Computed values

Formula; Space group; Case; Functional; Remark; Result; expt.
MgZn2Hg3Se4Te2; Cm, No. 8; -; SevenNet-l3i5 (machine-learned potential); -; average volume per atom 29.7 A^3/atom; -
Zn5CdSe6; P31m, No. 157; -; optB86b-vdW; doubtful: it includes the strain energy of another functional's geometry; ΔE_mix vs. P63mc CdSe and P63mc ZnSe 3.839 meV atom⁻¹; -
BaTiP2O8; P-3m1, No. 164; -; LDA; -; me* 1.04 m₀; -
Sc2RuNi; P4/mmm, No. 123; -; PBEsol; without LO-TO splitting; highest optical phonon frequency at Γ 322 cm-1; -
Na2LiInI4; I4/mmm; -; HSE06; -; average volume per atom 35.4 A^3/atom; -
TaRhSn; F-43m, No. 216; biaxially strained by +4.5% in the (001) plane; PBE0; -; calculated minimum direct band gap 2.174 eV; -
B19 VPt; -; under uniaxial strain of +1.5% in the [001] direction; WC; -; "D(E) averaged from about 0.2 eV below to about 0.2 eV above EF 1.011 states/eV per atom; Fermi velocity averaged over the Fermi surface 3.096 10⁵ m/s"; -
Y3SnC; Pm-3m; -; WC; -; average volume per atom 22.7 A^3/atom; -
K3NbS4; I-43m, No. 217; -; r²SCAN; -; calculated bandgap energy 2.52 eV; -
Sn3Si2Ge; Imm2; -; PET-OMat-S+D3(BJ) (machine-learned potential); -; Debye temperature from elastic constants 287.2 K; -
BaCa3MgTe5; Cm, No. 8; -; r²SCAN; doubtful; me* 0.39 m₀; -
ordered Zn0.75Cd0.25; Pm-3m, No. 221; -; HSE06; doubtful; Fermi velocity averaged over the Fermi surface 13.23 10⁵ m/s; -
Pd4Ag3Au; R-3m; -; EAM (force field); -; "Hill-averaged shear modulus GH 39.98 GPa; isotropic Young's modulus in the Voigt–Reuss–Hill (VRH) scheme 110.5 GPa; second-order elastic constant C11 224.6 GPa; second-order elastic constant C12 129.9 GPa; second-order elastic constant C13 117.8 GPa; second-order elastic constant C33 231.4 GPa"; -
chalcopyrite zinc germanium diarsenide; -; biaxially strained by +3.6% in the (001) plane; HSE06; -; "calculated minimum direct band gap 0.558 eV; total energy per atom referenced to zero strain 18.85 meV atom⁻¹; average in-plane normal stress (+ tensile, − compressive) 3.511 GPa"; unstrained ZnGeAs2 (chalcopyrite, I-42d): band gap 1.15 eV (at Γ)
AgGaGeSe4; I-4; -; PBEsol; doubtful; "mean high-frequency relative permittivity 9.721; static refractive index n(0) averaged over directions 3.118"; -
RbBaAs; P4/nmm, No. 129; -; PBEsol; doubtful; low-frequency dielectric constant 10.6; -